First-principles data

Q: What does G0W0@ωB97X-D3(BJ)//ωB97X-D3(BJ) give for gaseous SiMe3(NH2) (name: aminotrimethylsilane)?
A: The binding energy of occupied level 1 (counted from the highest, with levels of like energy grouped) is 9.5 eV, the binding energy of occupied level 2 (counted from the highest, with levels of like energy grouped) is 10.9 eV, the binding energy of occupied level 3 (counted from the highest, with levels of like energy grouped) is 11.2 eV, the binding energy of occupied level 4 (counted from the highest, with levels of like energy grouped) is 12.7 eV, the binding energy of occupied level 5 (counted from the highest, with levels of like energy grouped) is 13.6 eV and the binding energy of occupied level 6 (counted from the highest, with levels of like energy grouped) is 13.8 eV.

Q: What does G0W0@ωB97X-D3(BJ)//ωB97X-D3(BJ) give for gaseous MgH(OH) (name: hydrido(hydroxo)magnesium)?
A: The binding energy of occupied level 1 (counted from the highest, with levels of like energy grouped) is 10.7 eV.

Task: estimate the G0W0@ωB97X-D3(BJ)//ωB97X-D3(BJ) result for gaseous VO2F (name: fluorodioxovanadium) (remark: not checked against measurements).
Answer: binding energy of occupied level 1 (counted from the highest, with levels of like energy grouped) 12.0 eV, binding energy of occupied level 2 (counted from the highest, with levels of like energy grouped) 13.1 eV, binding energy of occupied level 3 (counted from the highest, with levels of like energy grouped) 13.4 eV, binding energy of occupied level 4 (counted from the highest, with levels of like energy grouped) 13.9 eV, binding energy of occupied level 5 (counted from the highest, with levels of like energy grouped) 14.3 eV and binding energy of occupied level 6 (counted from the highest, with levels of like energy grouped) 14.8 eV

Task: estimate the G0W0@ωB97X-D3(BJ)//ωB97X-D3(BJ) result for gaseous Ge(tBu)Cl3 (name: (tert-butyl)trichlorogermane).
Answer: binding energy of occupied level 1 (counted from the highest, with levels of like energy grouped) 10.7 eV, binding energy of occupied level 2 (counted from the highest, with levels of like energy grouped) 11.7 eV, binding energy of occupied level 3 (counted from the highest, with levels of like energy grouped) 12.3 eV, binding energy of occupied level 4 (counted from the highest, with levels of like energy grouped) 12.6 eV, binding energy of occupied level 5 (counted from the highest, with levels of like energy grouped) 12.9 eV and binding energy of occupied level 6 (counted from the highest, with levels of like energy grouped) 13.8 eV

Task: estimate the G0W0@ωB97X-D3(BJ)//ωB97X-D3(BJ) result for gaseous Hguan (name: N,N'-diisopropyl-N'',N''-dimethylguanidine).
Answer: binding energy of occupied level 1 (counted from the highest, with levels of like energy grouped) 8.2 eV, binding energy of occupied level 2 (counted from the highest, with levels of like energy grouped) 8.8 eV, binding energy of occupied level 3 (counted from the highest, with levels of like energy grouped) 9.1 eV, binding energy of occupied level 4 (counted from the highest, with levels of like energy grouped) 11.3 eV, binding energy of occupied level 5 (counted from the highest, with levels of like energy grouped) 12.2 eV and binding energy of occupied level 6 (counted from the highest, with levels of like energy grouped) 12.5 eV

Task: estimate the G0W0@ωB97X-D3(BJ)//ωB97X-D3(BJ) result for gaseous GaMe(iPr) (name: isopropyl(methyl)gallium) (remark: not checked against measurements).
Answer: binding energy of occupied level 1 (counted from the highest, with levels of like energy grouped) 6.9 eV, binding energy of occupied level 2 (counted from the highest, with levels of like energy grouped) 8.9 eV, binding energy of occupied level 3 (counted from the highest, with levels of like energy grouped) 9.5 eV, binding energy of occupied level 4 (counted from the highest, with levels of like energy grouped) 12.2 eV, binding energy of occupied level 5 (counted from the highest, with levels of like energy grouped) 12.2 eV and binding energy of occupied level 6 (counted from the highest, with levels of like energy grouped) 12.8 eV

Task: estimate the G0W0@ωB97X-D3(BJ)//ωB97X-D3(BJ) result for gaseous RuHF3 (name: trifluorohydridoruthenium) (remark: not checked against measurements; a ground state's spin is unsure).
Answer: binding energy of occupied level 1 (counted from the highest, with levels of like energy grouped) 10.9 eV, binding energy of occupied level 2 (counted from the highest, with levels of like energy grouped) 14.0 eV, binding energy of occupied level 3 (counted from the highest, with levels of like energy grouped) 15.1 eV, binding energy of occupied level 4 (counted from the highest, with levels of like energy grouped) 15.5 eV, binding energy of occupied level 5 (counted from the highest, with levels of like energy grouped) 16.3 eV and binding energy of occupied level 6 (counted from the highest, with levels of like energy grouped) 16.8 eV

Task: estimate the G0W0@ωB97X-D3(BJ)//ωB97X-D3(BJ) result for gaseous InF2 (name: indium difluoride) (remark: not checked against measurements).
Answer: binding energy of occupied level 1 (counted from the highest, with levels of like energy grouped) 10.1 eV, binding energy of occupied level 2 (counted from the highest, with levels of like energy grouped) 13.6 eV, binding energy of occupied level 3 (counted from the highest, with levels of like energy grouped) 13.9 eV, binding energy of occupied level 4 (counted from the highest, with levels of like energy grouped) 14.5 eV, binding energy of occupied level 5 (counted from the highest, with levels of like energy grouped) 15.2 eV and binding energy of occupied level 6 (counted from the highest, with levels of like energy grouped) 15.9 eV

Task: estimate the G0W0@ωB97X-D3(BJ)//ωB97X-D3(BJ) result for gaseous Pd(O2CH) (name: (formato)palladium) (remark: not checked against measurements).
Answer: binding energy of occupied level 1 (counted from the highest, with levels of like energy grouped) 9.6 eV, binding energy of occupied level 2 (counted from the highest, with levels of like energy grouped) 9.6 eV, binding energy of occupied level 3 (counted from the highest, with levels of like energy grouped) 10.0 eV, binding energy of occupied level 4 (counted from the highest, with levels of like energy grouped) 10.2 eV, binding energy of occupied level 5 (counted from the highest, with levels of like energy grouped) 10.6 eV and binding energy of occupied level 6 (counted from the highest, with levels of like energy grouped) 11.0 eV

Task: estimate the G0W0@ωB97X-D3(BJ)//ωB97X-D3(BJ) result for gaseous c-C4F6 (name: hexafluorocyclobutene).
Answer: binding energy of occupied level 1 (counted from the highest, with levels of like energy grouped) 11.7 eV, binding energy of occupied level 2 (counted from the highest, with levels of like energy grouped) 12.7 eV, binding energy of occupied level 3 (counted from the highest, with levels of like energy grouped) 14.7 eV, binding energy of occupied level 4 (counted from the highest, with levels of like energy grouped) 15.4 eV, binding energy of occupied level 5 (counted from the highest, with levels of like energy grouped) 15.6 eV and binding energy of occupied level 6 (counted from the highest, with levels of like energy grouped) 16.1 eV

Task: estimate the G0W0@ωB97X-D3(BJ)//ωB97X-D3(BJ) result for gaseous SeO2 (name: selenium dioxide).
Answer: binding energy of occupied level 1 (counted from the highest, with levels of like energy grouped) 11.8 eV, binding energy of occupied level 2 (counted from the highest, with levels of like energy grouped) 12.2 eV, binding energy of occupied level 3 (counted from the highest, with levels of like energy grouped) 15.2 eV, binding energy of occupied level 4 (counted from the highest, with levels of like energy grouped) 15.4 eV and binding energy of occupied level 5 (counted from the highest, with levels of like energy grouped) 15.6 eV

Task: estimate the G0W0@ωB97X-D3(BJ)//ωB97X-D3(BJ) result for gaseous RhMe(CO) (name: carbonyl(methyl)rhodium) (remark: not checked against measurements).
Answer: binding energy of occupied level 1 (counted from the highest, with levels of like energy grouped) 7.7 eV, binding energy of occupied level 2 (counted from the highest, with levels of like energy grouped) 8.2 eV, binding energy of occupied level 3 (counted from the highest, with levels of like energy grouped) 9.0 eV, binding energy of occupied level 4 (counted from the highest, with levels of like energy grouped) 9.4 eV, binding energy of occupied level 5 (counted from the highest, with levels of like energy grouped) 10.9 eV and binding energy of occupied level 6 (counted from the highest, with levels of like energy grouped) 14.0 eV